DFT results

According to HSE, a Ge vacancy near the interface of HfO2 on Ge(001) (3.2 Å into the Ge from interface 1, the upper (001) face of Ge against HfO2, at a site bonded to 4 Ge) (remark: one site in one model; one charge is only metastable; includes a wider rearrangement of the stack; not converged with the cell's size; this method missed its lab check) has a vertical level above valence band of Ge (charge -2 to -1) of 0.62 eV, a relaxation energy after the vertical transition (charge -2 to -1) of 0.14 eV and a mass-weighted displacement ΔQ between the charge states (-1/-2) of 3.3 amu^½ Å.
At the HSE level, a Ge vacancy near the SiO2/Ge(001) interface (3.4 Å into the Ge from interface 1, at a site bonded to 4 Ge) (remark: one site in one model; one charge is only metastable; a nearby site is lower; a lower state of another sort isn't counted; not converged with the cell's size; this method missed its lab check; includes rebonding) shows a vertical level above valence band of Ge (charge 0 to -1) of 0.47 eV, a relaxation energy after the vertical transition (charge 0 to -1) of 0.54 eV, a vertical level above valence band of Ge (charge -1 to 0) of -0.09 eV, a relaxation energy after the vertical transition (charge -1 to 0) of 0.02 eV and a mass-weighted displacement ΔQ between the charge states (0/-1) of 14.3 amu^½ Å.